{"formula": "Ga13Nb5(151)", "sg": "#65", "xc": "r2SCAN", "surface energy [J/m2]": 1.6}
{"formula": "AgAl4Cu15(115)", "sg": "#123", "xc": "r2SCAN", "surface energy [J/m2]": 1.4}
{"formula": "Bi2Rh3S2", "sg": "#12", "xc": "r2SCAN", "volume [Å³/atom]": 20}
{"formula": "Se4TeZn5", "sg": "#82", "xc": "G0W0 with spin-orbit coupling", "calculated band gap [eV]": 2.4}